DFT results

otherwise H-terminated Ge(110), those unreacted Ge-H bonds that were held in place (9 per cell) around the step AsH3(g) → AsH2* + H* (at two bonded surface atoms (bare Ge and bare Ge)), 1.4 nm² cell by finite-field PBEsol (remark: not checked against measurements; each bond is taken as a local mode) → sum of the infrared intensities of their stretching vibrations before the step, for light polarized along the surface normal 133 km/mol